Simulation summary

r2SCAN gives the thorium manganese germanide ThMn2Ge2 in #139 a crystal density of 8.58 g cm⁻³, an E_hull (compound itself excluded from the hull) of -126 meV per atom, a cohesive energy (E_coh) of 4.63 eV per atom and a Fermi-level density of states of 0.26 per eV per atom.
r2SCAN gives Gd2CN3Br in #65 a crystal density of 6.41 g cm⁻³, an E_hull (compound itself excluded from the hull) of -54 meV per atom and a cohesive energy (E_coh) of 5.94 eV per atom.
r2SCAN predicts that the magnesium vanadium oxide MgV2O6 in #2 has a crystal density of 3.66 g cm⁻³, an E_hull (compound itself excluded from the hull) of 17 meV per atom and a cohesive energy (E_coh) of 5.78 eV per atom.
r2SCAN+rVV10 predicts that BiClF2 in #63 has a crystal density of 6.91 g cm⁻³, an E_hull (compound itself excluded from the hull) of 14 meV per atom and a cohesive energy (E_coh) of 3.58 eV per atom.
r2SCAN predicts that Ag5Au5Zn2 in C2/m has a crystal density of 13.59 g cm⁻³, an E_hull (compound itself excluded from the hull) of 22 meV per atom, a cohesive energy (E_coh) of 2.97 eV per atom and a Fermi-level density of states of 0.26 per eV per atom.
r2SCAN gives the rubidium protactinium oxide Rb4PaO5 in #79 a crystal density of 5.09 g cm⁻³, an E_hull (compound itself excluded from the hull) of 84 meV per atom, a cohesive energy (E_coh) of 4.60 eV per atom and a Fermi-level density of states of 0.91 per eV per atom.
r2SCAN+rVV10 gives Sn2Mg2AsP3 in #5 a crystal density of 3.71 g cm⁻³, an E_hull (compound itself excluded from the hull) of 2 meV per atom and a cohesive energy (E_coh) of 3.44 eV per atom.
r2SCAN gives Dy2BC in #12 a crystal density of 7.65 g cm⁻³, an E_hull (compound itself excluded from the hull) of 2 meV per atom and a Fermi-level density of states of 0.39 per eV per atom.
r2SCAN+rVV10 predicts that alpha-V2O5 in Pmmn has a crystal density of 3.50 g cm⁻³, an E_hull (compound itself excluded from the hull) of 13 meV per atom and a cohesive energy (E_coh) of 5.92 eV per atom. In experiments on it, the density is 3.36 g/cm³ (shcherbinaite, synthetic) and the cohesive energy is 3802 kJ/mol (orthorhombic, atomization energy at 0 K).
r2SCAN+U gives the thallium vanadium oxide TlV4O8 in #8 a crystal density of 6.01 g cm⁻³ and an E_hull (compound itself excluded from the hull) of 2 meV per atom.
r2SCAN gives Cu3TaTe2S2 in Cmm2 a crystal density of 6.09 g cm⁻³, an E_hull (compound itself excluded from the hull) of 5 meV per atom and a cohesive energy (E_coh) of 4.28 eV per atom.
r2SCAN predicts that the lead titanium oxide Pb2Ti3O8 in #12 has a crystal density of 6.31 g cm⁻³, an E_hull (compound itself excluded from the hull) of 26 meV per atom and a cohesive energy (E_coh) of 5.96 eV per atom.